{"compound": "NiAgF₃", "space_group": "Pnma", "method": "r²SCAN+U", "largest spin moment within a sphere [μB]": 1.74, "mean spin splitting in the top 1 eV of filled states [eV]": 0.003, "mean spin splitting in the bottom 1 eV of empty states [eV]": 0.005, "best other order less best altermagnet [meV per magnetic atom]": 8.2}
{"compound": "Au8Ga2Sn", "space_group": "C2/m", "method": "r2SCAN", "mean Bader charge (Au) [e]": -0.31, "mean Bader charge (Ga) [e]": 0.79, "mean Bader charge (Sn) [e]": 0.87}
{"compound": "Al₃Ti₁₂Sb", "space_group": "Pmmm", "method": "r2SCAN", "electrons per atom (filled shells, Sb 5p)": 3.8, "band centre from the Fermi level (filled shells, Sb 5p) [eV]": -4.06}
{"compound": "Ag₄Mg₃Ca₂", "space_group": "Cmce", "method": "r2SCAN", "field gradient Vzz (Ca) [×10²¹ V/m²]": 1.29, "field gradient's asymmetry (Ca)": 0.15, "quadrupole coupling size (Ca) [MHz]": 1.27, "highest NQR line (Ca) [MHz]": 0.272}